DFT results

r²SCAN run on Na on Mo's site in amorphous MoN, mean over sites (remark: not checked against measurements; a learned potential made the glass; only 2 sites gave a value; sites were chosen for an easy hop of the host's atom) finished: binding energy to a neighbouring Mo vacancy (positive if they attract) = 0.84 eV
r²SCAN run on substitutional K on the Mo site in amorphous MoN, averaged over sites (remark: not checked against measurements; a learned potential made the glass; only 1 site gave a value; sites were chosen for an easy hop of the host's atom) finished: binding energy to a neighbouring Mo vacancy (positive if they attract) = 1.85 eV